1. AsCo<sub>2</sub>Te<sub>2</sub>, free-standing 2D crystal: rVV10 E<sub>vac</sub> − E<sub>F</sub> 4.72 eV
2. Ga2AlInO4 (R-3m), 2 + 2 superlattice: LDA density of states N(E) averaged over approximately E<sub>F</sub> ± 0.4 eV 0.081 states/eV per atom